Simulation summary

At the r2SCAN meta-GGA level, a (110)-oriented surface of Ag1 In1 Pd1 Rh1 (space group No. 216) (4.5-Å-thick slab) shows a γ_surf of 1.33 J/m2.
At the rev-vdW-DF2 level, a (010)-oriented surface of La2 N4 W1 (space group No. 70) (13.3-Å-thick slab) (remark: doubtful: it includes the strain energy of another functional's geometry) shows a γ_surf of 1.55 J/m2.